Calculated properties

Compound; Symmetry; Functional; Result
Ge1 N2 Ra1; Cmce; DFT-r2SCAN; "hole effective mass along the c axis 1.0 m₀; hole effective mass along a 1.3 m₀; hole mass along the b-axis 7.1 m₀"
Au3 Sb4 Tm3; I-43d; DFT-r2SCAN; mean atomic volume 23.6 A^3/atom
CePt3B; P4mm; DFT-r2SCAN; "ε′(633 nm) 2.5; absorptive part ε2 of the complex permittivity for 633 nm light 34"
Al1 In1 N2 Sc4; P-6m2; DFT-r2SCAN; "modulus of the aluminum nuclear quadrupole coupling e²Qq/h 19.3 MHz; highest nuclear quadrupole resonance frequency of aluminum 5.78 MHz; main component Vzz of the EFG tensor at N 0.35 ×10²¹ V/m²; EFG asymmetry (N) 0.00; modulus of the nitrogen nuclear quadrupole coupling e²Qq/h 0.173 MHz; highest nuclear quadrupole resonance frequency of nitrogen 0.130 MHz"
Au2 Sn2 Zn1; P21/m; DFT-r2SCAN; N(EF) including spin-orbit coupling 0.34 per eV per atom
Ce3 K1 S6; P21/m; r²SCAN+rVV10; mean atomic volume 26.0 A^3/atom
Ac3 Al2 O9 Rh1; P-3m1; DFT-r2SCAN; energy spacing of the two uppermost valence bands 0.00 eV
Au3 Ba2 Pd1 Zn4; P-4m2; DFT-r2SCAN; E_f -0.55 eV/atom
K4RhO4; C2/m; DFT-r2SCAN; calculated band gap Eg 1.22 eV
Mg3 Y1 Zn4; P4/mmm; DFT-r2SCAN; "absorption cross section per particle volume (C_abs/V) for a small sphere immersed in water, 400 to 700 nm 13 μm²/μm³; absorption cross section per particle volume (C_abs/V) for a small sphere immersed in water, 700 to 1350 nm 3.4 μm²/μm³"
Rh1 Sn1 Y1; Pnma; DFT-r2SCAN; maximum ρλ over the transport axes 32.8 ×10⁻¹⁶ Ω m²
Y2Pt3GaSn4; P-4m2; DFT-r2SCAN; "occupation n_4p per Ga atom 2.2; centroid of the occupied Ga 4p PDOS (EF = 0) -4.35 eV; occupation n_5s per Sn atom 1.3; centroid of the occupied Sn 5s PDOS (EF = 0) -8.36 eV; occupation n_5p per Sn atom 2.8; centroid of the occupied Sn 5p PDOS (EF = 0) -3.85 eV"
Mn11 O21 Ta4; P-3c1; r²SCAN+U; "mean Mn Bader volume 10.3 Å3; mean Ta Bader volume 9.1 Å3; mean O Bader volume 13.1 Å3"
NiIr3; I4/mmm; DFT-r2SCAN; mean atomic volume 13.5 A^3/atom
Ge4 Ta3 Y2; P21/c; DFT-r2SCAN; density of states at the Fermi level 0.43 per eV per atom
Ta2RuPt; P4/mmm; DFT-r2SCAN; "unscreened intraband plasma energy 7.01 eV; lowest bare plasma energy over all polarisations 6.95 eV; position of the lowest plasmon resonance 14.26 eV; αs (opaque sample) 37 %; luminous transmittance of a 10 nm thick film 16 %; hyperbolic bandwidth 0.00 eV"
Sc2Ti3Co2; C2/m; DFT-r2SCAN; mean atomic volume 16.9 A^3/atom
Cl6 K1 Tl2 U1; C2/m; r²SCAN+U shifted to the HSE06 gap; "index of refraction at 589 nm approximately perpendicular to the bc-plane 1.84; refractive index n along [010] at λ = 589 nm 1.85; n at 589 nm along the indicatrix axis 4° from the crystallographic c axis 1.86"
Nb5 Ta4 Zr1; P4/mmm; DFT-r2SCAN; "stiffness matrix element C11 244 GPa; stiffness matrix element C12 130 GPa; stiffness matrix element C13 135 GPa; stiffness matrix element C33 228 GPa; stiffness matrix element C44 37.2 GPa; stiffness matrix element C66 36.4 GPa"
CaNbSi2O7; C2; r²SCAN shifted to the HSE06 gap; "calculated absorption onset relative to the band gap 0.17 eV; E_onset (direct absorption, α = 10/μm) 2.33 eV; α_dir(589 nm) 0.00 per μm; theoretical maximum power conversion efficiency of a 0.5 μm thick solar cell from direct absorption 8.1 %"
Al1 Fe8 Sc3; R3m; DFT-r2SCAN; "occupation n_3d per Sc atom 2.0; centroid of the occupied Sc 3d PDOS (EF = 0) -1.80 eV; occupation n_3d per Fe atom 6.8; centroid of the occupied Fe 3d PDOS (EF = 0) -2.39 eV; occupation n_3p per Al atom 2.7; centroid of the occupied Al 3p PDOS (EF = 0) -3.07 eV"
B2 Ba1 Se4; I4/m; DFT-r2SCAN; energy spacing of the two uppermost valence bands 0.00 eV
O13 Re2 S2; Pba2; r²SCAN + spin-orbit coupling; "spin splitting ΔEVB 6 meV; spin splitting of the conduction band 63 meV; conduction-band spin-splitting coefficient α 0.34 eV Å"
Cs2 O12 Pu1 U3; R-3m; r²SCAN+U; "main component Vzz of the EFG tensor at Cs 0.055 ×10²¹ V/m²; EFG asymmetry (Cs) 0.00; modulus of the cesium nuclear quadrupole coupling e²Qq/h 0.0045 MHz; highest nuclear quadrupole resonance frequency of cesium 0.001 MHz"
Cs2 O3 Zn2; C2/m; DFT-r2SCAN; "modulus of the zinc nuclear quadrupole coupling e²Qq/h 18.3 MHz; highest nuclear quadrupole resonance frequency of zinc 5.41 MHz"
Al1 Cr1 O6 Pt1; P42nm; DFT-r2SCAN; "mean Pt Bader volume 11.6 Å3; mean Al Bader volume 3.2 Å3; mean Cr Bader volume 6.6 Å3; mean O Bader volume 10.9 Å3"
As1 Pd8 Si2; C2/m; DFT-r2SCAN; "ε′(633 nm) -0.88; absorptive part ε2 of the complex permittivity for 633 nm light 18"
B3 H8 Na1; Pmmn; r²SCAN+rVV10; "avg. Bader charge (Na) 0.90 e; avg. Bader charge (B) 1.40 e; avg. Bader charge (H) -0.64 e"
Fe1 Na2 Ni2 O6; C2/m; r²SCAN+U; "me* (DOS) 13 m₀; CB effective density of states at 300 K 1.2e+21 per cm³; spacing of the two lowest conduction bands in the spin channel of the CBM 0.05 eV; effective mass of a hole (m*h) 12 m₀; density of states effective mass of holes 12 m₀; NV (300 K) 1.1e+21 per cm³"
Mn4CoIrSi2; P-4m2; DFT-r2SCAN; "N(EF) including spin-orbit coupling 0.56 per eV per atom; atomization energy per atom with SOC 4.51 eV/atom"
As1 Se2; C2/m; r²SCAN+rVV10 shifted to the HSE06 gap; "n∞ 4.06; optical dielectric constant 16.5; real part of the complex refractive index at 589 nm 5.03; Δn(λ → ∞) 1.309; birefringence at 589 nm 2.195; E_onset (direct absorption, α = 1/μm) 1.16 eV"
AgZn2F6; C2/m; DFT-r2SCAN; maximum spin moment within an atomic sphere 0.57 Bohr magnetons